DFT results

When Ca4SiP in P4/mmm is calculated with DFT (r2SCAN), the Re(ε) at 633 nm is 8.3 and the imaginary part of the dielectric function at 633 nm is 4.4.
We ran DFT (r2SCAN) on Nb₂Ta₅ in I4/mmm and found that its Re(ε) at 633 nm is -3.6 and its imaginary part of the dielectric function at 633 nm is 8.6.
We ran DFT (r2SCAN) on ordered YMg₀.₅Zn₁.₅ in P3̄m1 and found that its Re(ε) at 633 nm is 0.96 and its imaginary part of the dielectric function at 633 nm is 20.
When Pd₉Zr₅P₇ in Amm2 is calculated with DFT (r2SCAN), the Re(ε) at 633 nm is 4.4 and the imaginary part of the dielectric function at 633 nm is 19.
When Rh₉WSc₂ in P4/mmm is calculated with DFT (r2SCAN), the Re(ε) at 633 nm is -8.8 and the imaginary part of the dielectric function at 633 nm is 37.
We ran DFT (r2SCAN) on YMg2Sn2 in P4/mmm and found that its Re(ε) at 633 nm is -2.7 and its imaginary part of the dielectric function at 633 nm is 22.
We ran DFT (r2SCAN) on ScCu3 in R-3m and found that its Re(ε) at 633 nm is -7.4 and its imaginary part of the dielectric function at 633 nm is 13.
We ran DFT (r2SCAN) on Bi₂Pt₃Sb in Cmcm and found that its Re(ε) at 633 nm is -17 and its imaginary part of the dielectric function at 633 nm is 18.
We ran DFT (r2SCAN) on Cu₄Mg₃Y₂ in C2/m and found that its Re(ε) at 633 nm is -11 and its imaginary part of the dielectric function at 633 nm is 15.
We ran DFT (r2SCAN) on Co₄FeMn₅ in P4/mmm and found that its Re(ε) at 633 nm is 3.7 and its imaginary part of the dielectric function at 633 nm is 17.
We ran DFT (r2SCAN) on Ag₁₀LaBa in Pmmm and found that its Re(ε) at 633 nm is -10 and its imaginary part of the dielectric function at 633 nm is 10.
When Zn₄AgPd₃La₂ in P4̄m2 is calculated with DFT (r2SCAN), the Re(ε) at 633 nm is -6.5 and the imaginary part of the dielectric function at 633 nm is 11.
We ran DFT (r2SCAN) on Cu₄BaF₁₂ in Im3̄m and found that its Re(ε) at 633 nm is 1.7 and its imaginary part of the dielectric function at 633 nm is 2.4.
When YTe₂ in Immm is calculated with r2SCAN+rVV10, the Re(ε) at 633 nm is 4.0 and the imaginary part of the dielectric function at 633 nm is 3.3.
When Y₄SbTeSe₂ in P2/m is calculated with r2SCAN+rVV10, the Re(ε) at 633 nm is 0.55 and the imaginary part of the dielectric function at 633 nm is 4.8.
We ran DFT (r2SCAN) on BiNbTi₂ in P4/mmm and found that its Re(ε) at 633 nm is -1.9 and its imaginary part of the dielectric function at 633 nm is 27.